Q: What does r2SCAN+rVV10 give for the band of the Si-O stretch of OH bonded to Si (mixed with the motion of the slab's own bonds; bend of OH bonded to Si; the higher in wavenumber of 2 such; 6 modes per cell) at the reacting site after the step Hf-O-H* + ZrCl4 → Hf-O-ZrCl3* + HCl (earlier: HfCl4 binds at O-H and loses Cl as HCl, then H2O replaces the grafted group's Cl with OH, releasing HCl (three times)) on α-cristobalite SiO2(101) with 4.9 single silanols per nm² (1.6 nm² cell) (remark: such values missed their lab check in r2SCAN+rVV10; the product may have lower forms)?
A: The harmonic vibrational frequency (intensity-weighted average) is 971 1/cm and the harmonic frequency of the deuterated isotopologue (D replacing H) is 947 1/cm.